DFT results

MnSi2 (I4/mmm, tetragonal), wavelength: 633, thickness: 10 by r2SCAN meta-GGA → ratio of the second-greatest to the greatest of the three principal plasma energies 0.80, reflectance at 633 nm 46 %, plasmonic quality −ε1/ε2 at 633 nm 0.00, lightness L* 74, redness a* -1, yellowness b* 3